Simulation summary

compound, symmetry, system, theory, remark, defect formation energy [eV]
trigonal Sr₃Al₂SnO₉, P-3m1, "neutral hydrogen at an interstitial site, 45-atom cell, from the pure elements", r2SCAN-L, doubtful: it includes the strain energy of another functional's geometry, -1.35
orthorhombic LaPt₃Al₂, Cmcm, "neutral lanthanum-site vacancy, 24-atom cell, from the pure elements", SevenNet-0 (machine-learned potential), -, 4.17
hexagonal Ba₂Sr₃In₅Sn, P-6m2, "neutral strontium-site vacancy (5-fold site), 33-atom cell, from the pure elements", r2SCAN+SOC, doubtful: it includes the strain energy of another functional's geometry, 2.09
AuAg4Al, Cmmm, "neutral Ag vacancy (site 1 of 2), 36-atom cell, from the pure elements", r²SCAN, -, 0.66
hexagonal Zr₃SnTe₈, P6₃mc, "neutral argon at an interstitial site, 24-atom cell, from the pure elements", optB88-vdW, doubtful: it includes the strain energy of another functional's geometry, 1.58
monoclinic NaInGe₂O₆, C2/c, "neutral fluorine at an interstitial site, 40-atom cell, from the pure elements", GGA-PBEsol, -, 0.22
monoclinic Ti₇MoCN₃, Cm, "neutral interstitial molybdenum, 36-atom cell, from the pure elements", r²SCAN, -, 4.01
tetragonal FeCo₄Ga₃, P4/mmm, "neutral cobalt-site vacancy (14-fold site), 32-atom cell, from the pure elements", PET-OMat-S (machine-learned potential), -, 1.01
L21 HfCu₂Al, -, "neutral copper-on-aluminum antisite defect, 32-atom cell, from the pure elements", GGA-PBEsol, -, 0.71
tetragonal Sc₂PdAg, P4/mmm, "neutral scandium-on-silver antisite defect, 32-atom cell, from the pure elements", r²SCAN, -, 1.19
K2SnSe3, P-1, "neutral Sn vacancy, 36-atom cell, from the pure elements", r²SCAN, -, 2.42
tetragonal Rh₄PtAl₅, P4/mmm, "neutral aluminum-site vacancy (site 2 of 3), 40-atom cell, from the pure elements", r²SCAN, -, 1.95
tetragonal PdNi₂S₄, I4₁/amd, "neutral nickel-on-palladium antisite defect, 28-atom cell, from the pure elements", TPSS, doubtful: it includes the strain energy of another functional's geometry, -0.37
orthorhombic Ba₃SiCl₂, Immm, "neutral silicon-site vacancy, 30-atom cell, from the pure elements", BEEF-vdW, doubtful: it includes the strain energy of another functional's geometry, 1.39
tetragonal In₈N₃As₅, I-4m2, "neutral nitrogen-site vacancy (site 1 of 2), 32-atom cell, from the pure elements", r2SCAN-L, doubtful: it includes the strain energy of another functional's geometry, 0.49
In2Ga2BAs5, Cm, "neutral As vacancy (site 5 of 5), 50-atom cell, from the pure elements", HSE06, doubtful: it includes the strain energy of another functional's geometry, 1.95